Computed values

[DFT (r2SCAN)] Hf5AgSn3 (P63/mcm, No. 193), neutral Sn vacancy, 36-atom cell: mean outward shift of the defect site's first shell of neighbours = -0.364 Å, largest shift of a host atom = 1.910 Å